Computed values

Calculations on the (100) facet of ordered In<sub>0.4</sub>Ga<sub>0.6</sub>P<sub>0.8</sub>As<sub>0.2</sub> (Imm2, orthorhombic) (8.0 Å thick) with MS0 yield an ionisation energy of 5.31 eV.
Calculations on SnZnCa (F-43m, cubic) with HSE06 yield a mean density of states in a window of roughly ±0.4 eV centred on E<sub>F</sub> of 0.082 states/eV per atom.
Calculations on AlCo<sub>8</sub> (I4/mmm, tetragonal) with r²SCAN+rVV10 yield a mean density of states in a window of roughly ±0.2 eV centred on E<sub>F</sub> of 0.605 states/eV per atom, an electron spin polarization in an energy window around E<sub>F</sub> of -52.88 % and a maximum site-projected spin moment of 1.836 μ_B.
With r2SCAN, we obtain for the neutral In vacancy (site 1 of 2) in monoclinic In₂TlCsI₄ (P2/m) (supercell size: 32 atoms) (remark: doubtful) a cell spin magnetic moment of 1 μ_B.